Computed values

crystal & space group & system & theory & remark & highest stable defect charge state [e] & lowest value of q among the stable charge states [e] \\
\hline
cubic MgZn$_7$Se$_8$ & F$\bar{4}$3m & magnesium-site chromium, chemically ordered alloy & DD-RSH-CAM & this method missed its lab check & 1 & -1 \\